{"compound": "triclinic BaVSn₂F₈", "space_group": "P-1, no. 2", "system": "(010) face, 16.5 Å slab", "method": "HISS", "ionization potential (IP) [eV]": 5.09}
{"compound": "tetragonal Fe₄Co₂PtNi", "space_group": "P4/mmm, no. 123", "method": "DFT-PBEsol", "lattice parameter a [angstrom]": 5.126, "c [angstrom]": 3.502}
{"compound": "tetragonal ErCo₂Si₂", "space_group": "I4/mmm, no. 139", "method": "DFT-HSE06", "N(E) within ~0.4 eV of E_F [states/eV per atom]": 0.235, "spin polarization near the Fermi level [%]": 0.74, "highest spin magnetic moment among all atomic sites [μ_B]": 3.015}
{"compound": "hexagonal ScPtNiGa", "space_group": "P6₃mc, no. 186", "system": "(10-10) face, 10.8 Å slab", "method": "r2SCAN+rVV10", "N(E) within ~0.2 eV of E_F [states/eV per atom]": 0.522}